Simulation summary

At the HSEsol level, TaNbP2 (Cc) (remark: doubtful: it includes the strain energy of another functional's geometry) shows an energy relative to the ordered Pc structure of -0.003 meV atom⁻¹.